Computed values

compound & space group & method & theoretical energy gap [eV] \\
\hline
RbCaSb & P4/nmm & G0W0 with spin-orbit coupling & 2.64 \\